According to r2SCAN, the (10-10) surface of As5Ga6Sb (P31m) (t_film = 18.2 Å) has an ionization potential of 5.0 eV. According to PBEsol, the (001) surface of disilver sulfide (P2_12_12_1) (t_film = 7.1 Å) has an ionization potential of 5.3 eV. At the r2SCAN+D3(BJ)-ATM level, the (10-10) surface of hexagonal triberyllium dinitride (t_film = 7.4 Å) shows an ionization potential of 5.2 eV. According to TASK, the (11-20) surface of LiLuTe2 (P-3m1) (t_film = 6.3 Å) has an ionization potential of 5.2 eV. According to TASK, the (001) surface of Pb2SeTe (I41/amd) (9.4 Å film) has an ionization potential of 4.4 eV. According to PBEsol+D3(BJ), the (11-20) surface of AlCdSSb (R3m) (t_film = 10.6 Å) has an ionization potential of 5.1 eV. At the MS-PBEl level, the (110) surface of ordered Ge0.4Si0.6 (C2/c) (hydrogen-terminated film, 9.3 Å thick) shows an ionization potential of 4.9 eV. At the vdW-DF3-opt2 level, the (001) surface of germanium(II) telluride (P4/m) (t_film = 9.9 Å) shows an ionization potential of 5.0 eV.